At the r2SCAN level, CeCu2Sn2 in P4/nmm, No. 129 shows a Ce 5d orbital occupancy per atom of 2.2, an occupied Ce 5d band center relative to the Fermi level of -2.31 eV, a Ce 4f orbital occupancy per atom of 1.2, an occupied Ce 4f band center relative to the Fermi level of -0.47 eV, a Cu 3d orbital occupancy per atom of 9.7 and an occupied Cu 3d band center relative to the Fermi level of -3.35 eV.
According to r2SCAN, Ag4TeS4 in I4/m, No. 87 has a resistivity × MFP, worst axis of 34.8 ×10⁻¹⁶ Ω m².